DFT results

| crystal | symmetry | system | theory | remark | result |
|---|---|---|---|---|---|
| polar orthorhombic (Pca21) ZrO2 with Ca on 3.12% of the cation sites and compensating vacancies on 1.56% of the O sites | - | (111) film at -1% biaxial strain, one quasi-random Zr31CaO63 cell, single domain, axis 1 the long one and 3 along the polarization as counted from fluorite | r²SCAN+rVV10 | not checked against measurements | e33 -1.74 C/m²; e31 -1.15 C/m²; e32 -1.93 C/m²; e15 -0.16 C/m²; e24 0.69 C/m² |
| the gas-phase ion-pair formation e⁻ + CoBr(CO)3 → Co(CO)3⁺ + Br⁻ + e⁻ | - | - | B2GP-PLYP-D3(BJ)//ωB97X-D3(BJ) | not checked against measurements; a ground state's spin is unsure | 0 K thermochemical limit for the reaction 7.00 eV |
| gaseous CrOF4 | - | name: tetrafluorooxochromium | PBE0-D3(BJ)//ωB97X-D3(BJ) | not checked against measurements; the double hybrid and the other functionals disagree | ionization energy without geometry relaxation 14.03 eV; ionization energy (adiabatic, cation rearranged) 12.37 eV |
| (CH3)2NNH2(ad) → CH3N(CH2)NH2(ad) + H(ad) on EtCp/Ru(0001) (EtCp precoverage 1.9 × 10¹⁴ cm⁻²) | - | 1.59 nm² cell | harmonic transition-state theory on optB88-vdW//rev-vdW-DF2 | the same calculation in rev-vdW-DF2 missed its lab check on clean surfaces' barriers; any barrier to entering the layer is left out; may be too fast, as any rise to the separated fragments isn't counted | decadic logarithm of the reactive sticking coefficient at 300 °C in the absence of blocking by the layer -1.4 |
| gaseous SiF2ClBr⁻ | - | doublet, anion of: bromochlorodifluorosilane | ωB97X-D3(BJ) | - | F–Si–F angle 104 deg |
| reaction Ir(acac)* → Ir* + acac* on Ir(111) | - | acac: acetylacetonate | r²SCAN+rVV10//rev-vdW-DF2 | this method puts whole depositions too far uphill | ΔE_r (each adsorbed species calculated separately) 0.57 eV |
| gaseous NbOCl | - | name: chlorooxoniobium | ωB97M-V//ωB97X-D3(BJ) | - | multiplicity of the electronic ground state 3 |
| freestanding Hf0.5Zr0.5O2 membrane with (010) faces and 7 cation layers, derived from the polar oIII polymorph (Pca2_1) | - | polar axis c, Hf and Zr in alternate planes, bare | PBEsol on r²SCAN+rVV10 geometries | not checked against measurements | surface energy γ (mean of both faces) 1.93 J/m^2; ΔE vs. bulk monoclinic (P21/c) 511.3 meV per cation; parent bulk phase energy with the monoclinic (P21/c) bulk set to zero 55.2 meV per cation; absolute difference in E_vac between the top and bottom surfaces 0.10 eV |
| gaseous NbCl5(PH3)⁻ | - | doublet, anion of: pentachloro(phosphine)niobium | ωB97X-D3(BJ) | - | ∠(Cl–Nb–P)_max 172 deg |
| boron nitride (BN) | No. 216 | anti-phase boundary on the (110) plane, after sliding sideways from the ideal structure, under 3% tensile strain along the plane's normal, counting the work against that constant stress | HSE06 on r²SCAN geometries | not checked against measurements | fault energy per unit area 5937 mJ/m² |
| adsorbed AlF3 on bare Cu(111) | - | coverage 1.14 per nm², intact | vdW-DF2 | - | shortest Al_ads–Cu_surf bond distance 2.81 Å |
| single Co adatom on clean tetragonal W2N(001) (β-Mo2N structure) | - | - | rev-vdW-DF2 | the adatom is metastable, as it's lower once it enters or rearranges the surface; the surface is metastable, as it has a lower form | adatom–W bond length (shortest) at the most stable site 2.47 Å; perpendicular height over the clean surface's highest atom, in the most favorable site 0.99 Å; Bader charge in the most favourable adsorption site -0.38 e; absolute Hirshfeld spin moment of the adatom at its most stable site 1.29 μ_B |
| clean Si(001)-2x1 | - | reaction GeH4(g) → GeH3* + H* (dissociative adsorption) at neighbouring atoms of two dimers in one row (bare Si and bare Si), 2.36 nm² cell | r²SCAN+rVV10 | - | zero-point vibrational energy (ZPVE) correction to the barrier height, measured from the adsorbed state -0.11 eV; zero-point correction to E_TS, with the separated reactants as the zero of energy -0.08 eV; ZPE correction to the adsorption energy of the unreacted adsorbed state 0.03 eV |
| gas-phase reaction SnH2(NH2Me) → SnH2 + MeNH2 | - | - | a collision-limit estimate on CCSD(T)//PBE0-D3(BJ) | not checked against measurements | log10 of the upper limit to the high-pressure-limit rate constant (s⁻¹) at 200 °C 6.7; log10 of the upper limit to the high-pressure-limit rate constant (s⁻¹) at 300 °C 8.5; log10 of the upper limit to the high-pressure-limit rate constant (s⁻¹) at 400 °C 9.7 |
| freestanding HfO2 membrane with (001) faces and 6 cation layers, derived from the polar oIII polymorph (Pca2_1) | - | polar axis c, 1×2 cell, with 3 × (OH⁻ added on the positive face and H⁺ added on the negative face) per 52 Å² cell | r²SCAN+rVV10 | not checked against measurements | average metal–oxygen bond distance for O bonded to 2 cations at the negatively poled surface 1.99 Å; average net Bader charge of O with 2 cation neighbors at the P− surface -1.27 e; average metal–oxygen bond distance for O bonded to 3 cations at the negatively poled surface 2.14 Å; average net Bader charge of O with 3 cation neighbors at the P− surface -1.33 e; average metal–oxygen bond distance for O bonded to 4 cations at the negatively poled surface 2.17 Å; average net Bader charge of O with 4 cation neighbors at the P− surface -1.33 e |
| 4H-silicon carbide | No. 186 | complex formed by a silicon monovacancy and hydrogen in an interstitial position, 4H polytype, charge -3, on the Si site with 4 C at 1.88 to 1.89 Å, atom: C with 1 H at 1.10 Å and 3 Si at 1.85 to 1.87 Å, 1.1 Å from the defect | PBEsol ΔSCF on r²SCAN geometries | such values missed their lab check; it made C-H's shift too negative | C 1s XPS chemical shift vs. the equivalent site in the defect-free crystal -1.35 eV; C 1s XPS chemical shift vs. the mean of all carbon sites in the defect-free crystal -1.38 eV |
| homogeneous gas reaction in which Rh(CH2CHCH2)(CO)2 oxidatively adds Si2H6 to afford Rh(CH2CHCH2)(SiH3)2(CO)2 | - | - | ωB97X-D3(BJ) | - | atomic charge of Rh in the first reactant from Hirshfeld population analysis 0.16 e; interatomic distance of the second reactant's Si–Si bond involved in the reaction 2.33 Å; Mayer bond order for the Si-Si bond of the second reactant that undergoes reaction 0.95; Hirshfeld partial charge on Si at the reaction site of the second reactant 0.2 e |
| α-quartz SiO2(0001) surface with 9.7 geminal OH groups per nm² | - | etch step (*O)2SiF2 + H2S(g) → (*O)SiF2(SH) + *OH (H2S breaking the Si-O back bond), 1.44 nm² cell | r²SCAN+rVV10 | - | product Si-S bond length (new bond) 2.11 Å; product O-H bond length (new bond) 0.97 Å |
| molybdenum phosphide (MoP) | No. 187 | freestanding 0.8-nm-thick (0001)-oriented thin film, 5 atomic layers, both faces Mo-terminated, with 5.5 O atoms/nm² adsorbed in an ordered layer on the top face, 300 K, current along [1-100] | r2SCAN | not checked against measurements; for the clean film: magnetic here, unlike the bulk, perhaps spuriously; for the clean film: functionals differ widely on its moments | G_bal/G_bal,clean along the same crystal direction 0.882 |
| aqueous Si(OH)3-CH2SiH3 + F⁻ reaction (Si-C cleavage, SiC or SiCO cluster model) | - | 4 further explicit waters, etchant at 1 mol/L, associative path | LC-ωPBE-D3(BJ)/SMD//B3LYP-D4 | this method missed its lab check; the change with temperature is unreliable | base-10 logarithm of the per-bond Eyring rate in s⁻¹ at 80 °C and an etchant concentration of 1 mol L⁻¹ -11.8 |
| gaseous Ir(SiH3) | - | name: (silyl)iridium | ωB97M-V without VV10//ωB97X-D3(BJ) | - | μ 2.60 D |
| hcp Co | P63/mmc | Mn on Co's site | PBEsol | the same calculation in RPBE missed its lab check | lowest eigenvalue of the elastic dipole tensor (positive for lattice expansion) -2.5 eV; second-largest principal component of the elastic dipole tensor (positive if the defect expands the lattice) -0.3 eV; largest eigenvalue of the defect force-dipole tensor (positive when the defect expands the lattice) -0.3 eV |
| a shorted capacitor of wurtzite AlN (0001) between TiN(110) electrodes | - | 8 cation planes thick, rock-salt TiN strained to fit the film, abrupt single-domain model | PBEsol with a finer k-mesh on r²SCAN+rVV10 geometries | the same calculation in HSE06 missed its lab check; the electrode is strained by up to 6.0% | electron SBH at the interface on the tail side of the polarization vector 3.07 eV; conduction-band offset from the electrode Fermi level (P toward the interface) 1.68 eV; hole barrier height for polarization directed away from the interface 1.11 eV; hole Schottky barrier height with polarization pointing toward the interface 2.50 eV |
| F_O in a-InGaZnO4 (cooling rate 270 K/ps) | - | at an O site originally bonded to Ga at 1.82 Å, In at 2.13 Å, In at 2.18 Å | DD-PBE0 | a learned potential made the glass; not checked against measurements; one site in one model | (1+/1-) level's depth below the conduction band minimum -0.13 eV |